{"compound": "Ag2SbSe3", "space_group": "Pnma", "method": "r2SCAN+rVV10", "mass per unit volume [g/cm3]": 7.05, "decomposition energy (negative if stable) [meV atom⁻¹]": 14, "cohesive energy [eV/atom]": 3.05, "total density of states (TDOS) at EF [per eV per atom]": 0.44}
{"compound": "Tl₃Ba₇O₂", "space_group": "#65", "method": "r2SCAN+rVV10", "mass per unit volume [g/cm3]": 6.84, "decomposition energy (negative if stable) [meV atom⁻¹]": 8, "cohesive energy [eV/atom]": 3.63, "total density of states (TDOS) at EF [per eV per atom]": 0.51}
{"compound": "Sr4In3", "space_group": "R-3", "method": "r²SCAN", "formation energy [eV/atom]": -0.46}
{"compound": "minrecordite (CaZnC₂O₆)", "system": "(101̄4)-oriented surface", "method": "r²SCAN", "E_vac − E_VBM [eV]": 6.50}
{"compound": "HgMgSeS", "space_group": "#156", "system": "temperature: 900, bands: hse06, carriers: electrons, doping: 19", "method": "strained cells' stresses (r2SCAN+rVV10)", "longitudinal elastic stiffness given to AMSET [GPa]": 76}
{"compound": "Sc₅GeTe₄", "space_group": "#87", "method": "r²SCAN", "volume [Å3/atom]": 24.7}
{"compound": "SnPbS₂", "space_group": "#26", "observed": "SnPbS2 (Pnma): optical gap 1.05 eV", "method": "HSE06", "calculated bandgap [eV]": 1.18}
{"compound": "InPbO₂", "space_group": "#166", "method": "r²SCAN", "G [GPa]": 38, "Young's modulus of elasticity [GPa]": 103}
{"compound": "HgInGa3As4S", "space_group": "R3m", "method": "HSE06", "calculated bandgap [eV]": 0.55}
{"compound": "Cd2Nb2O7", "space_group": "Fd-3m", "observed": "density 6.28 g/cm³ (cubic, 298 K)", "method": "HSEsol", "calculated direct gap Eg^dir [eV]": 4.04, "calculated Eg (with SOC) [eV]": 3.53, "mass per unit volume [g/cm3]": 6.37, "decomposition energy (negative if stable) [meV atom⁻¹]": 16}
{"compound": "Sc₄GeS₂", "space_group": "#63", "method": "r2SCAN+rVV10", "volume [Å3/atom]": 19.2}
{"compound": "VGa₂O₄", "space_group": "#91", "method": "r2SCAN+U", "net magnetization [μB per atom]": 0.00}
{"compound": "Sc₈As₆Se", "space_group": "#225", "method": "r2SCAN, with independent particles", "film extinction coefficient at 193 nm": 1.75, "Re(ñ) of the film at 193 nm": 1.53}
{"compound": "Pd13Te2", "space_group": "P-1", "method": "r2SCAN, with independent particles", "film extinction coefficient at 193 nm": 1.47, "Re(ñ) of the film at 193 nm": 1.39, "film thickness required to reach an optical density of 3 at 193 nm [nm]": 75}
{"compound": "Ti3Ta2C4", "space_group": "C2/m", "system": "(101) surface", "method": "r²SCAN", "surface energy per unit area [J/m²]": 2.26}
{"compound": "Rb₃YB₂O₆", "space_group": "#164", "method": "r2SCAN+rVV10", "G [GPa]": 18, "Young's modulus of elasticity [GPa]": 48}